{"compound": "Y2PtGa8", "space_group": "P4/mmm", "system": "neutral C interstitial, 44-atom cell, from the pure elements", "method": "r2SCAN meta-GGA", "remark": "doubtful", "formation energy [eV]": 1.55}
{"compound": "MgCd2Zn3Te6", "space_group": "Pm", "system": "neutral Te vacancy (site 2 of 6), 24-atom cell, from the pure elements", "method": "PET-MAD-S 1.6 (machine-learned potential)", "formation energy [eV]": 3.40}
{"compound": "SrLa₂AlO", "space_group": "P4/mmm", "system": "neutral Sr on the Al site (Sr_Al), 30-atom simulation cell, with respect to the elemental phases", "method": "PET-OMAD-S (machine-learned potential)", "formation energy [eV]": 2.12}
{"compound": "CuGeO₃ (copper germanate)", "system": "neutral missing Cu atom (V_Cu) in a sheet, 30-atom simulation cell, with respect to the elemental phases", "method": "HSE06 hybrid DFT", "remark": "not the ground state; doubtful: it includes the strain energy of another functional's geometry", "formation energy [eV]": 4.68}
{"compound": "Hf₂Zr₂Al₃", "space_group": "Cmmm", "system": "neutral Hf on the Al site (Hf_Al) (site 1 of 2), 28-atom simulation cell, with respect to the elemental phases", "method": "r2SCAN meta-GGA", "formation energy [eV]": 2.32}
{"compound": "HgZnSeTe", "space_group": "P1", "system": "neutral missing Se atom (V_Se) (next to 2 Hg and 2 Zn), 32-atom simulation cell, with respect to the elemental phases", "method": "DFT-LDA", "remark": "doubtful: it includes the strain energy of another functional's geometry", "formation energy [eV]": 2.46}
{"compound": "Ba₂ZrSnO₆", "space_group": "P4/mmm", "system": "neutral missing Ba atom (V_Ba), 30-atom simulation cell, with respect to the elemental phases", "method": "r2SCAN+D3(BJ)-ATM", "remark": "doubtful: it includes the strain energy of another functional's geometry", "formation energy [eV]": 10.15}
{"compound": "Hf₂Nb₄CN₅", "space_group": "P3m1", "system": "neutral missing N atom (V_N) (site 1 of 5), 48-atom simulation cell, with respect to the elemental phases", "method": "r2SCAN meta-GGA", "formation energy [eV]": 2.77}
{"compound": "Zn₁₃Al₂", "space_group": "R-3m", "system": "neutral Al interstitial (Alᵢ), 30-atom supercell, Al-rich conditions", "method": "DFT-LDA", "remark": "doubtful: it includes the strain energy of another functional's geometry", "formation energy [eV]": 0.28}
{"compound": "Fe4PtPd3", "space_group": "Pmma", "system": "neutral Pd vacancy (site 3 of 3), 32-atom cell, from the pure elements", "method": "r2SCAN meta-GGA", "remark": "doubtful: it includes the strain energy of another functional's geometry", "formation energy [eV]": 1.61}
{"compound": "RhZn₁₅", "space_group": "P312", "system": "neutral interstitial B atom (Bᵢ), 48-atom supercell, Rh-rich conditions", "method": "HSE06 hybrid DFT", "remark": "doubtful: it includes the strain energy of another functional's geometry", "formation energy [eV]": 2.54}
{"compound": "MgScHfFe", "space_group": "P4mm", "system": "neutral Hf-on-Fe antisite, 32-atom cell, from the pure elements", "method": "PET-OMat-S (machine-learned potential)", "formation energy [eV]": 1.89}
{"compound": "GaAl4P2As3", "space_group": "Imm2", "system": "neutral P vacancy (next to 4 Al), 30-atom cell, from the pure elements", "method": "r2SCAN meta-GGA", "formation energy [eV]": 4.68}
{"compound": "Y₅Sc₃As₈", "space_group": "R-3m", "system": "neutral missing Y atom (V_Y) (site 2 of 3), 32-atom simulation cell, with respect to the elemental phases", "method": "HSE06 hybrid DFT", "remark": "doubtful: it includes the strain energy of another functional's geometry", "formation energy [eV]": 7.24}
{"compound": "Ti₅Nb₃C₂N₆", "space_group": "Pm", "system": "neutral missing C atom (V_C) (next to 4 Nb and 2 Ti), 32-atom simulation cell, with respect to the elemental phases", "method": "SevenNet-l3i5 (machine-learned potential)", "formation energy [eV]": 0.79}
{"compound": "kesterite copper zinc tin sulfide", "system": "neutral missing Cu atom (V_Cu) (site 2 of 2), 32-atom simulation cell, with respect to the elemental phases", "method": "DFT (PBEsol)", "formation energy [eV]": 0.85}